Simulation summary

Q: What does r2SCAN+rVV10 give for Bi3Pt2Sr3 in Cmcm, #63?
A: The plasma energy ħω_p is 2.40 eV, the √⟨v_F²⟩ is 4.28 ×10⁵ m/s, the ρ_0λ product is 38.3 ×10⁻¹⁶ Ω m², the minimum plasma frequency is 1.91 eV, the largest principal plasma frequency is 3.00 eV and the ρλ product along the best axis is 25.5 ×10⁻¹⁶ Ω m².